DFT results

We ran r2SCAN+rVV10 on B6O3N4 (P-62m) (remark: no self-trapped carrier was found) and found that its energy gain upon hole self-trapping is 0.00 eV.